DFT results

Q: What does HSE06 give for hafnium disulfide in Fd-3m, cubic?
A: The theoretical direct band gap is 1.402 eV.